With r2SCAN+rVV10, we obtain for monoclinic C2H9AgN2O2 in P21/c, #14 an effective mass of electrons along the crystallographic b axis of 0.73 m₀, an effective electron mass at 3° to the a direction of 0.80 m₀ and an electron mass 3° off the ab-plane normal of 1.0 m₀.
Calculations on monoclinic YLaNa2S4 in P2/m, #10 with r2SCAN yield an effective mass of electrons at an angle of 8° to the crystallographic c axis of 0.56 m₀, an effective mass of electrons along the crystallographic b axis of 0.66 m₀ and a m_e* (8° from a*) of 0.85 m₀.
Calculations on orthorhombic Cs2P2Se6 in Immm, #71 with r2SCAN+rVV10 yield an a-axis electron effective mass of 0.67 m₀, an electron effective mass along the c axis of 0.80 m₀ and an effective mass of electrons along the crystallographic b axis of 1.9 m₀.
Calculations on orthorhombic SnTiK2O4 in Pmmn, #59 with r2SCAN yield an a-axis electron effective mass of 0.61 m₀, an electron effective mass along the c axis of 1.1 m₀ and an effective mass of electrons along the crystallographic b axis of 17 m₀.
With r2SCAN, we obtain for LaYS3 in Pnma an effective mass of electrons along the crystallographic b axis of 0.45 m₀, an electron effective mass along the c axis of 0.50 m₀ and an a-axis electron effective mass of 0.51 m₀.
Calculations on tetragonal TaCs2Br5Cl in I4mm, #107 with r2SCAN+rVV10 yield an effective mass of conduction electrons within the a–b plane of 2.4 m₀ and an electron effective mass along the c axis of 1.3 m₀.
Calculations on Sb2S3 in C2/m with r2SCAN+rVV10 yield an effective electron mass at 29° to the a direction of 0.39 m₀, an effective mass of electrons along the crystallographic b axis of 0.43 m₀ and an electron mass 29° off the ab-plane normal of 0.82 m₀.
With r2SCAN+rVV10, we obtain for trigonal Mo3Te4Se2 in P3m1, #156 an effective mass of conduction electrons within the a–b plane of 0.46 m₀.
Calculations on monoclinic BeYCsF6 in P21/m, #11 with r2SCAN yield an effective mass of electrons along the crystallographic b axis of 1.0 m₀, an electron mass 6° off the [101] direction of 1.0 m₀ and an electron mass 14° off the [10−1] direction of 1.2 m₀.
Calculations on triclinic YPSe2S2 in P-1, #2 with r2SCAN+rVV10 yield an electron mass 15° off the [1−10] direction of 0.68 m₀, an electron mass 19° off the [11−1] direction of 0.89 m₀ and an effective mass of electrons at an angle of 23° to the crystallographic c axis of 2.4 m₀.
Calculations on rhombohedral Zn4RbAs3 in R-3m, #166 with r2SCAN yield an effective mass of conduction electrons within the a–b plane of 0.078 m₀ and an electron effective mass along the c axis of 0.77 m₀.
Calculations on Ca3Cd(CO3)4 in R32 with r2SCAN yield an effective mass of conduction electrons within the a–b plane of 0.71 m₀ and an electron effective mass along the c axis of 1.6 m₀.
Calculations on monoclinic ZnBiRbO3 in P21/m, #11 with r2SCAN yield an effective mass of electrons along the crystallographic b axis of 0.39 m₀, an electron mass 2° off the ab-plane normal of 0.75 m₀ and an effective electron mass at 2° to the a direction of 17 m₀.
Calculations on monoclinic LiPSeS2 in C2/m, #12 with r2SCAN yield a m_e* (10° from a*) of 0.86 m₀, an effective mass of electrons along the crystallographic b axis of 1.1 m₀ and an effective mass of electrons at an angle of 10° to the crystallographic c axis of 5.2 m₀.
With r2SCAN+rVV10, we obtain for triclinic ZnHPO4·H2O in P-1, #2 an electron mass 19° off the [110] direction of 0.46 m₀ and a conduction-band effective mass normal to that direction of 0.48 m₀.
With r2SCAN+rVV10, we obtain for PuBrCl3 in Cmcm an effective mass of electrons along the crystallographic b axis of 1.8 m₀, an electron effective mass along the c axis of 4.6 m₀ and an a-axis electron effective mass of 15 m₀.